Simulation summary

compound & space group & case & method & remark & result \\
\hline
C$_7$H$_2$NBr$_2$Cl & P2$_1$/m, no. 11 & - & r2SCAN+rVV10 & - & phonon free energy at 50 K 145 meV atom⁻¹; phonon free energy at 100 K 142 meV atom⁻¹; phonon free energy at 200 K 132 meV atom⁻¹; phonon free energy at 298 K 116 meV atom⁻¹; phonon free energy at 600 K 43 meV atom⁻¹; phonon free energy at 1000 K -98 meV atom⁻¹ \\
C$_2$H$_3$Cl$_3$GaN & Pnma, no. 62 & - & r2SCAN+rVV10 & has imaginary modes & most imaginary phonon frequency -113 cm⁻¹; phonon cutoff frequency 3116 cm⁻¹ \\
SrBON & P2$_1$/c, no. 14 & - & DFT (r2SCAN) & - & first-neighbor distance r(B–O) 1.40 Å; first-neighbor distance r(B–N) 1.45 Å; first-neighbor distance r(Sr–O) 2.44 Å \\
CaAs$_2$O$_6$ & P$\bar{3}$1m, no. 162 & at 300 K & DFT (r2SCAN) & - & ω at 50% κ$_{ph}$ accumulation (100 nm grains) 127 cm⁻¹; ω at 90% κ$_{ph}$ accumulation (100 nm grains) 363 cm⁻¹ \\
Mo$_3$S$_4$ & P$\bar{1}$, no. 2 & - & DFT (r2SCAN) & without LO-TO splitting & highest optical phonon frequency at Γ 427 cm⁻¹ \\
BaMg3Sn2 & C2/m & holes & r2SCAN + SOC & The undoped crystal's own electrons and holes change the coefficient by 10 μV/K or more up to 10²¹ per cm³ at 300 K, up to 10²¹ at 600 K and up to 10²¹ at 900 K, and the second set's often at heavier doping and lower temperature too. Those values hang on the overlap, and on giving electrons and holes the same relaxation time. r2SCAN can close a real gap. HSE06 gives these bands no gap & thermopower at 300 K for a doping level of 1e+18 cm⁻³ 11 μV/K; thermopower at 300 K for a doping level of 1e+19 cm⁻³ 11 μV/K; thermopower at 300 K for a doping level of 1e+20 cm⁻³ 12 μV/K; thermopower at 300 K for a doping level of 1e+21 cm⁻³ 11 μV/K \\
scandium(III) telluride (Sc$_2$Te$_3$) & P2$_1$/m, no. 11 & - & HSE06 + SOC & - & intrinsic conductivity per unit relaxation time (σ/τ) at T = 300 K 4e-05 ×10¹⁸ per Ω m s; intrinsic conductivity per unit relaxation time (σ/τ) at T = 600 K 0.031 ×10¹⁸ per Ω m s; intrinsic conductivity per unit relaxation time (σ/τ) at T = 900 K 0.36 ×10¹⁸ per Ω m s \\
3R-molybdenum sulfide selenide & R3m, no. 160 & - & HSE06 + SOC & - & intrinsic thermopower at 900 K with a scattering rate proportional to the density of states 609 μV/K \\
Heusler AlMnPd$_2$ & Fm$\bar{3}$m, no. 225 & XPS Mn 2p signal, reference: ferromagnetic MnP, in space group 62 & DFT (r2SCAN) & - & core-level binding energy referenced to the Fermi level 638.98 eV; binding energy shift ΔE$_B$ 0.28 eV; initial-state CLS -0.44 eV; final-state contribution to the core-level shift 0.72 eV \\
magnesia (MgO) & - & hole carriers & r2SCAN + SOC & - & thermopower at 300 K for a doping level of 1e+18 cm⁻³ 698 μV/K; thermopower at 300 K for a doping level of 1e+19 cm⁻³ 500 μV/K; thermopower at 300 K for a doping level of 1e+20 cm⁻³ 306 μV/K; thermopower at 300 K for a doping level of 1e+21 cm⁻³ 135 μV/K \\
ordered Hg$_{0.5}$Cd$_{0.5}$S & P$\bar{4}$m2, no. 115 & - & r2SCAN+rVV10 & - & ΔE$_{hull}$ 26 meV atom⁻¹; atomisation energy per atom 2.54 eV/atom; ρ 6.19 g/cc; ΔH$_f$ (incl. SOC) -0.493 eV/atom \\
Rh$_2$Si & Pnma, no. 62 & - & DFT (r2SCAN) & - & temperature coefficient of resistivity at 300 K 0.37 % per K; ρ(77 K) 7.9 μΩ cm; 8 nm wire resistivity at 300 K along the best of three axes 53 μΩ cm; current-weighted carrier mean free path ℓ (300 K) 3.1 nm; Drude relaxation time at 300 K 9.4 fs; electronic thermal conductivity from the Wiedemann–Franz law at 300 K 14 W m⁻¹ K⁻¹ \\